Simulation summary

NiAgCu2 (I4/mmm), (100) surface, 5.6 Å film; TM (remark: doubtful: it includes the strain energy of another functional's geometry); surface energy per unit area: 2.00 J/m²
Fe$_5$Si$_3$ (No. 140); PBEsol+DMFT; largest screened d-shell local moment in the paramagnetic phase: 0.978 Bohr magnetons; highest instantaneous on-site magnetic moment of the d electrons: 1.927 Bohr magnetons
(110) Cs$_2$RbFeF$_6$ surface (No. 225), 6.5 Å film; hybrid DFT (HSE06); E$_{vac}$ − E$_{CBM}$: 1.79 eV
Si$_3$C$_2$Ge (No. 31); PET-MAD-S 1.6 (machine-learned potential); G$_H$: 109.8 GPa; modulus of elasticity (Hill average): 265.7 GPa; ν$_H$: 0.209; aggregate compressional wave velocity V$_P$: 8.799 km/s; speed of sound (shear waves, polycrystal): 5.335 km/s; θ$_D$ from elastic constants: 747.0 K
In3GaTe4 (R-3m), (11-20) surface, 8.6 Å film; HISS; calculated E$_{gap}$: 0.00 eV
V4Rh4Co (I4/mmm); optB88-vdW; electronic density of states near the Fermi level (within about 0.2 eV): 1.048 states/eV per atom
(010) Ca$_2$GaAl$_2$ surface (No. 12), 8.9 Å film; PET-OMat-S (machine-learned potential); surface energy per unit area: 0.77 J/m²
AuCu2Mg (I4/mmm, no. 139); DFT (LDA) (remark: doubtful: it includes the strain energy of another functional's geometry); ΔE$_f$: -0.22 eV atom⁻¹